Calculated properties

crystal & symmetry & system & theory & remark & energy of formation [eV per atom] \\
\hline
Pd2NiSb4 & R-3m & - & rMS-RPBEl & doubtful: it includes the strain energy of another functional's geometry & -0.31 \\
Mg2HgZnS4 & I-42m & - & SCAN+rVV10 & doubtful: it includes the strain energy of another functional's geometry & -1.13 \\
KNa4Br5 (potassium sodium bromide) & Immm & - & mBEEF & - & -1.87 \\
Cr5Cu & P4/mmm & - & r²SCAN & - & 0.44 \\
Ru7Ir intermetallic & P4/mmm & - & PBEsol & - & 0.53 \\
CrZr2NbN4 (chromium zirconium niobium nitride) & I-4m2 & spins ferromagnetic & PBEsol & - & -1.39 \\
CsSn4Bi3 intermetallic & P4/mmm & - & PET-OMat-S (machine-learned potential) & - & -0.05 \\
Pb4SSe2Te & P4/mmm & - & r²SCAN & - & -0.60 \\